First-principles data

Compound & System & Functional & Remark & E_f (q = +1) [eV] \\
\hline
F_O defect in amorphous InGaZnO₄ with a low mass density of 5.24 g cm⁻³ & O site, original bond lengths 1.82 Å (Ga), 2.15 Å (In), 2.19 Å (In), Fermi energy at the CBM, relative to ½F₂ and ½O₂ & HISS & a learned potential made the glass; not checked against measurements; one site in one model & -0.57 \\